DFT (r2SCAN) run on Co-Cu compound Co2Cu5 (space group R-3m), Co-site Ga (Ga_Co), 25% Ga substitution finished: N(E) within ~0.4 eV of E_F = 0.444 states/eV per atom, spin polarization near the Fermi level = -37.35 %, total magnetic moment per cell = 5.392 Bohr magnetons, largest on-site spin moment = 1.912 Bohr magnetons
DFT (PBEsol) run on titanium cobalt iridium arsenide (Ti2CoIrAs2) (space group P-4m2) finished: VRH shear modulus G = 79.56 GPa, Young's modulus (Voigt–Reuss–Hill average) = 208.3 GPa, mixing enthalpy with respect to F-43m TiIrAs and F-43m TiCoAs = 24.20 meV/atom, VRH Poisson's ratio = 0.309, speed of sound (longitudinal, polycrystalline) = 5.707 km s⁻¹, transverse acoustic velocity v_T in polycrystalline form = 3.001 km s⁻¹
SevenNet-l3i5+D3(BJ) (machine-learned potential) run on magnesium zinc cadmium oxide (Mg4ZnCdO6) (space group Pm) finished: formation enthalpy = -2.25 eV per atom
rVV10 run on In2S3 (space group P1), Sb substituting for S (site 2 of 3), 1 in 21 finished: total magnetic moment per cell = 1 Bohr magnetons, largest on-site spin moment = 0.228 Bohr magnetons
HISS run on iron boride (Fe2B3) (space group P63/mmc), Fe-site Ni (Ni_Fe), 6.25% Ni substitution finished: N(E) within ~0.4 eV of E_F = 0.164 states/eV per atom
DFT (r2SCAN) run on niobium aluminum carbide (Nb4AlC3) (space group P63/mmc), Nb-site Mo (Mo_Nb) (3-fold site), 12.5% Mo substitution finished: N(E) within ~0.4 eV of E_F = 0.356 states/eV per atom
PET-OMat-S (machine-learned potential) run on BaZnSe2 (space group P42/m), (101) surface, 8.5 Å film finished: surface energy γ = 0.24 J m-2
DFT (r2SCAN) run on ytterbium rhodium antimonide (Yb4Rh7Sb6) (space group Im-3m), Rh-site Au (Au_Rh) (6-fold site), 1 out of 14 (remark: doubtful) finished: N(E) within ~0.4 eV of E_F = 3.842 states/eV per atom